| Formula | Space group | Case | Theory | Remark | Result | measured |
|---|---|---|---|---|---|---|
| L12 hafnium trialuminide | Pm3̄m | (111)-oriented surface, 11.7 Å thick | DFT (PBEsol) | - | average nearest-neighbor distance 2.817 Å; film thickness (nucleus to nucleus) 9.777 Å; minimum distance between any two atoms 2.760 Å | - |
| 2H-gallium arsenide | - | (101̄0)-oriented surface, 7.0 Å thick | r2SCAN meta-GGA | - | CBM depth below vacuum 3.74 eV | GaAs (cubic, F-43m): electron affinity 4.07 eV |
| Hf2ZrTi2N5 | Imm2 | - | DFT (PBEsol) | - | theoretical energy band gap 0.00 eV | - |
| rhombohedral InAlO₃ | R3m | Alᵢ⁰, 35-atom supercell, elemental reference states | PBE+D3(BJ) | doubtful: it includes the strain energy of another functional's geometry | defect formation energy 2.63 eV | - |
| trigonal ordered Ga₀.₅Al₀.₅Te | P3m1 | 2D form, N = 2 layers | r2SCAN+D3(BJ) | - | average nearest-neighbor distance 2.571 Å; vertical height h between the lowest and highest atoms 13.61 Å; average spacing between neighboring layers 8.609 Å | - |
| trigonal Ag₂LiCl₂Br | P3m1 | (112̄0)-oriented surface, 5.8 Å thick | DFT (PBE) | - | theoretical energy band gap 2.13 eV | - |
| Sc2Al | P63/mmc | (11-20) surface, 12.2 Å film | DFT (PBE) | - | average nearest-neighbor distance 2.906 Å; film thickness (nucleus to nucleus) 10.11 Å; minimum distance between any two atoms 2.788 Å | - |
| orthorhombic SrPbZrTiO₆ | Pmm2 | - | DFT (PBE) | - | polycrystalline shear wave velocity 2.672 km/s; elastic-constant Debye temperature TD 369.9 K | - |
| LiMnAs | P4/nmm | (100) surface, 5.7 Å film | DFT (PBEsol) | not the ground state | maximum local spin moment 2.774 Bohr magnetons | - |
| Zr3Si3N8 | R3 | neutral O interstitial, 28-atom cell | DFT (PBEsol) | - | theoretical largest Eg near the Fermi energy 2.554 eV; theoretical energy of the lowest unoccupied state relative to the highest occupied state 2.554 eV | - |
| Fe2Ni3 | C2/m | (100) surface, 7.1 Å film | MACE-MPA-0 (machine-learned potential) | - | surface energy γ 2.52 J m-2 | - |
| monoclinic ordered WS₁.₅Se₀.₅ | Cm | 2D form, N = 2 layers | PBE+D3(BJ) | - | average nearest-neighbor distance 2.428 Å; vertical height h between the lowest and highest atoms 9.473 Å; average spacing between neighboring layers 6.162 Å | - |
| trigonal HfSeS | P3m1 | Al_Hf (site 1 of 2), 1/8 substitution | PBE+D3(BJ) | - | energy of substitution 2.77 eV | - |
| orthorhombic CdAs | Pbca | (010)-oriented surface, 3.9 Å thick | DFT (PBEsol) | - | surface energy γ 0.44 J m-2 | - |
| monoclinic BiSbTe₃ | C2/m | 2D form, number of layers: 1 | PBE+D3(BJ) | - | CBM depth below vacuum 4.24 eV | - |
| SnPtSe4 | P2/m | Sb substituting for Se (next to 1 Pt and 2 Sn), 1 in 16 | rev-vdW-DF2 | - | unit-cell parameter a 5.353 Å; unit-cell edge length b 3.871 Å; unit-cell parameter c 6.702 Å; mean distance between the dopant and its 3 nearest neighbours 2.862 Å; ΔV_atom/V_atom -0.776 % | - |
| monoclinic lead selenite (PbSeO₃) | P2₁/m | 2D form, number of layers: 1 | r2SCAN+rVV10 | - | cleavage energy Ecl 0.72 J m-2 | - |
| orthorhombic Ga₃NAs₂ | Imm2 | - | DFT (PBEsol) | - | unit-cell parameter a 3.727 Å; unit-cell edge length b 11.26 Å; unit-cell parameter c 5.219 Å; ρ 5.657 g/cm³; average nearest-neighbor distance 2.131 Å; minimum distance between any two atoms 1.953 Å | - |
| orthorhombic CdAlInO₄ | Imma | - | DFT (PBE) | - | excess enthalpy over a mechanical mixture of Fd3̄m CdIn₂O₄ and Fd3̄m CdAl₂O₄ 33.35 meV per atom | - |
| Lu | P63/mmc | (0001) surface, 16.1 Å film | DFT (PBEsol) | - | work function 3.44 eV | Lu (hcp, P63/mmc): work function 3.3 eV |
| ZrN | P63/mmc | (10-10) surface, 11.0 Å film | DFT (PBEsol) | - | average nearest-neighbor distance 2.239 Å; film thickness (nucleus to nucleus) 9.474 Å; minimum distance between any two atoms 2.168 Å | - |
| TaNbRu6 | P4/mmm | - | optB88-vdW | - | average DOS within approximately ±0.4 eV of the Fermi level 1.119 states/eV per atom | - |
| monoclinic SnGe₄Si | C2 | Liᵢ⁰, 24-atom simulation cell | DFT (PBEsol) | - | theoretical largest Eg near the Fermi energy 0.215 eV; theoretical energy of the lowest unoccupied state relative to the highest occupied state 0.000 eV | - |
| cubic Ti₄Co₇Ge₆ | Im3̄m | Co_Ge⁰, 34-atom simulation cell | DFT (PBE) | - | average DOS within approximately ±0.4 eV of the Fermi level 0.685 states/eV per atom; DOS spin polarization near EF 2.90 %; total spin moment ms of the cell 2.854 Bohr magnetons; maximum local spin moment 1.534 Bohr magnetons | - |